Within r2SCAN, the 10 O atoms (those within 4 Å of the defect) at an O vacancy (charge 0; the missing O was bonded to 1 In, 1 Ga and 1 Zn; nearest metals Ga at 1.6 Å, In at 1.8 Å, Zn at 1.9 Å, Zn at 3.1 Å and Zn at 3.1 Å) in amorphous InGaZnO4 of low density (5.53 g/cm³) (remark: not checked against measurements; a learned potential made the glass; includes a lasting rearrangement of the glass) is found to have an initial-state ⟨EB(defect) − EB(no defect)⟩ for the O 1s level of the same atoms of -0.20 eV.